OH-terminated bixbyite In2O3(111) with a bridging OH density of 3.4 nm⁻², surface In atom (bonded to 5 O; 1.5 Å below the adsorbate-free surface's top heavy atom) beside the adsorbed product of the step O-H* + AlCl3 → O-AlCl2* + HCl, at a coverage of 0.56/nm²
functional: r2SCAN+rVV10
remark: the product may have lower forms
smallest bond length d(In–O): 2.09 angstrom
maximum In–O bond length: 2.28 angstrom